formula & symmetry & case & method & calculated band gap [eV] \\
\hline
Al3B2As5 & R3m & (11-20)-oriented surface, 5.6 Å film & HSE06 & 0.68 \\